Calculated properties

the gas-phase dissociation RuH2(PF3)2 → RuH(PF3)2 + H | ωB97M-V//ωB97X-D3(BJ) (remark: not checked against measurements) | bond dissociation energy at 0 K: 3.00 eV
m-hafnia, interstitial nickel atom (Ni_i), charge +1, spin 1/2, about Ci symmetry, nucleus: Hf with 7 O at 2.03 to 2.28 Å, 4.72 Å from the atom with the most spin, mean of 2 alike | PBEsol on HSE06 geometries | net spin on the atom (in its Voronoi cell): -0.001 electrons
gas-phase electron-impact dissociative ionization MgI + e⁻ → I⁺ + Mg + 2e⁻ | PBE0-D3(BJ)//ωB97X-D3(BJ) (remark: not checked against measurements) | thermochemical threshold energy at 0 K: 12.42 eV
near-interface V_O, SiO2 on Si-strained Si0.75Ge0.25(110), interface 2, depth 2.6 Å into a-SiO2, 2 silicon neighbors | hybrid DFT (HSE06) (remark: one site in one model) | net spin moment (charge state 0): 0.00 μB | shortest distance across the vacancy, Si-Si (charge state 0): 2.31 Å
adsorbate-free W(110) against non-crystalline Si3N4 with 4.3 NH2 and 4.3 NH per square nanometre, initial uptake of HfCl4 after the inhibitor benzotriazole (100 Pa; a full layer wherever it stays), precursor gas at 10 Pa | transition-state theory on rev-vdW-DF2//r²SCAN+rVV10 (no better than guessing on published processes) (remark: this method missed its lab check on sticking probabilities; first steps on ideal surfaces, not a film's selectivity; one patch of a glass that a learned potential made; the limits are for a further step that takes 1 s or no time; the slab has a lower form; this approach missed its lab check on selectivity; uptake on Si3N4 is rough; uptake on W(110) may be too high) | lower limit of log10 of the uptake rate on W(110) over that on Si3N4 (250 °C): 17.5 | lower limit of log10 of the uptake rate on W(110) over that on Si3N4 (350 °C): 12.8 | upper limit of log10 of the uptake rate on W(110) over that on Si3N4 (250 °C): 20.1 | upper limit of log10 of the uptake rate on W(110) over that on Si3N4 (350 °C): 17.7
aqueous-phase conversion of [Sb(OH)4]⁻ to [Sb(C2H4NO2)(OH)3]⁻ by C2H5NO2 with release of H2O, ligand, in any protonation state: glycinate | PBE0-D3(BJ)/SMD//B3LYP-D4 with no outer waters (remark: not checked against measurements, and ωB97M-V/SMD's mean absolute error on binding constants is 8.1 log units) | log10 of the equilibrium constant at 25 °C: 4.8
gaseous Ir(CO)(NH3), name: ammine(carbonyl)iridium | PBE0-D3(BJ)//ωB97X-D3(BJ) (remark: not checked against measurements) | vertical ionization energy: 7.49 eV | adiabatic ionization energy: 7.46 eV
α-aluminum oxide, magnesium-vacancy pair (MgAl–VO), charge 0, spin 1/2, about C1 symmetry, nucleus: Al with 5 O at 1.79 to 1.98 Å, 3.72 Å from the atom with the most spin | hybrid DFT (HSE06) (remark: the isotropic part lacks core polarization) | principal ²⁷Al hyperfine value (smallest in size): 28.3 MHz | principal ²⁷Al hyperfine value (middle in size): 28.4 MHz | principal ²⁷Al hyperfine value (largest in size): 46.1 MHz
Cu (Fm-3m), cleavage through a sheet of La on Cu sites in the (111) plane, 4.52 La per nm² or 1 per 4 primitive cells of the plane, neutral cell, cut between atomic planes 2.06 Å apart, with La on the relaxed surface after cleaving | DFT (r2SCAN) | Bader charge of La: 1.30 e | shortest La-Cu distance: 2.897 Å | height of La above the outermost host atom: 1.42 Å
gas-phase reaction NHCHCHNH → NHCHCN + H2 | RPBE//PBE0-D3(BJ) (remark: the same calculation in ωB97M-V missed its lab check on main-group barriers) | activation enthalpy at 298 K (one step): 362.8 kJ/mol
methylated amorphous SiO2 (a model of SiOCH), with 2.8 Si-CH3 and 1.4 OH per nm², reaction RuCpEt(CO)2 → Ru(C5H5)Et(CO)* + CO (RuCpEt(CO)2 = dicarbonyl(cyclopentadienyl)(ethyl)ruthenium) at a full inhibitor layer of (dimethylamino)trimethylsilane (bound by SiMe3(NMe2) + H* → SiC3H9* + C2H7N; 0.7 per nm²), 1.45 nm² cell, gas at 10 Pa | transition-state theory on optB88-vdW//r²SCAN+rVV10 (remark: not checked against measurements; an unconfirmed saddle; one patch of a glass that a learned potential made; the separated products may be too high; the slab may have a lower form; with estimated vibrations) | log10 of the net rate per site in s⁻¹, ignoring competing reactions (150 °C): -19.2 | log10 of the net rate per site in s⁻¹, ignoring competing reactions (250 °C): -15.8 | log10 of the net rate per site in s⁻¹, ignoring competing reactions (350 °C): -13.5
amorphous multicomponent oxide with In, Ga and Zn cations in a mole ratio of 1:1:4, O atom (bonded to 1 Ga and 3 Zn; 2.87 Å from the defect) at an O vacancy holding one H (charge -1; as H on metal; the missing O was bonded to 1 In and 3 Zn; nearest metals Zn at 1.6 Å, Zn at 1.8 Å, In at 2.0 Å, Zn at 2.1 Å and Zn at 3.5 Å) | LAK on r²SCAN geometries (remark: such values missed their lab check; a learned potential made the glass; it may ionize in a larger cell; metals trap two of the electrons, and in HSE06 such forms are almost never as stable as charge +1) | quadrupole coupling C_Q of ¹⁷O: -2.68 MHz